{"compound": "Ni₂SnPbO₆", "space_group": "R3, No. 146", "method": "MACE-MPA-0 (machine-learned potential)", "G_VRH [GPa]": 74.19, "Hill-averaged Young's modulus [GPa]": 193.6, "highest zone-center phonon frequency of the computed cell [cm^-1]": 591.7, "Poisson's ratio νH in the Hill approximation": 0.305, "polycrystalline longitudinal sound velocity [km s⁻¹]": 5.928, "transverse sound velocity vt of the polycrystalline aggregate [km s⁻¹]": 3.142}